First-principles data

Ni on W's site in free-standing monolayer 2H-WS2 / dielectric-dependent range-separated hybrid r2SCAN (remark: a charge is only barely stable; such values missed their lab check) / (-/2-) charge transition level above the VBM: 2.93 eV / (-/2-) charge transition level below the CBM: 0.00 eV / Fermi-level position of the -1/-2 charge-state transition, with the vacuum level as zero: -3.50 eV
H interstitial near the SiO2/4H-SiC(1-100) interface, 5.6 Å into the amorphous SiO2 from interface 2, bonded to 1 O at charge +1, bonded to 1 Si at charge -1, Fermi level at the VBM of 4H-SiC, against H2 molecules / HSE06 (remark: one site in one model; not checked against measurements) / formation energy, charge state +1: -0.64 eV / formation energy, charge state -1: 3.78 eV
amorphous 1:3:2 indium-gallium-zinc oxide, Ga atom (bonded to 4 O; 3.51 Å from the defect) at an O vacancy holding two H (charge +2; as one H on metal and a hydroxyl; the missing O was bonded to 2 In and 1 Ga; nearest metals Ga at 1.9 Å, In at 2.1 Å, In at 2.2 Å, Ga at 3.2 Å and Ga at 3.2 Å) / LAK on r2SCAN geometries (remark: such values missed their lab check; a learned potential made the glass) / ⁷¹Ga QCC (C_Q): 14.9 MHz
amorphous 10:1:1 indium-gallium-zinc oxide, O atom (bonded to 4 In; 3.21 Å from the defect) at an O vacancy holding two H (charge +2; as one H on metal and a hydroxyl; the missing O was bonded to 4 In; nearest metals In at 2.1 Å, In at 2.2 Å, In at 2.3 Å, In at 2.3 Å and In at 3.4 Å) / HSE06 on r2SCAN geometries (remark: such values missed their lab check; a learned potential made the glass) / C_Q(¹⁷O): 1.94 MHz
vacuum-separated HfO2 (101) slab containing 8 cation planes and constructed from the non-centrosymmetric orthorhombic structure (space group Pca2_1), polarization along c, fluorine substituted for oxygen 2:1 on both surfaces, 2 O replaced per surface per 36 Å² cell / r2SCAN+rVV10 (remark: not checked against measurements; it may have no barrier to the lower form; only metastable) / mean metal–ligand bond distance ⟨d⟩ in metal layer 7 numbered from the positive polar face: 2.136 Å / mean metal–ligand bond distance ⟨d⟩ in metal layer 8 numbered from the positive polar face: 2.014 Å
bare (0001) face of ruthenium, reaction Ru(tmm)(CO)3 → Ru(tmm)(CO)2* + CO* (Ru(tmm)(CO)3 = tricarbonyl(trimethylenemethane)ruthenium) at a full inhibitor layer of thiophene (bound by thiophene → C4H4S*; 2.5 per nm²), surface cell area 1.57 nm², p = 10 Pa / transition-state theory on optB88-vdW//r2SCAN+rVV10 (remark: not checked against measurements; an unconfirmed saddle; the product can fall back, so it assumes a further step that takes 1 s; with estimated vibrations) / log10 of the site-normalized net reaction rate in s⁻¹ at 150 °C, with competing channels neglected: 0.4 / log10 of the site-normalized net reaction rate in s⁻¹ at 250 °C, with competing channels neglected: 0.0 / log10 of the site-normalized net reaction rate in s⁻¹ at 350 °C, with competing channels neglected: -1.7
the gas-phase dissociation AsFCl2⁺ → AsFCl + Cl⁺ / ωB97M-V//ωB97X-D3(BJ) (remark: not checked against measurements) / energy of dissociation at 0 K: 5.46 eV
AlMe2(OiPr) adsorbed on bare monoclinic ZrO2(-111), molecularly adsorbed at 0.75 per nm² / HSE06-D3//r2SCAN+rVV10 (remark: not checked against measurements; counts from the monomer, though the vapour can be largely dimers) / adsorption energy, defined as E(adsorbate/surface) − E(surface) − E(free adsorbate): -3.60 eV